Computed values

With PET-OMat-S (machine-learned potential), we obtain for Ga2AlPSb2 [P3m1] (+1.5% uniaxial strain along [1-100]) a V/N of 27.2 A^3/atom.
Calculations on K2PtS2 [Cmc21] (at 1 GPa) with evGW0@r2SCAN yield a theoretical bandgap of 2.98 eV.
Calculations on KRbSiF2Cl4 [Cm] with DFT-PBEsol yield a maximum zone-centre vibrational frequency of the computational cell of 812.0 cm⁻¹ and a Rb2SiF2Cl4–K2SiF2Cl4 mixing energy (C2/m endmembers as reference) of 2.253 meV per atom.
Calculations on LaLuO3 [P-6m2] with PET-MAD-S 1.6 (machine-learned potential) (remark: without LO-TO splitting) yield a highest optical phonon frequency at Γ of 639 cm⁻¹.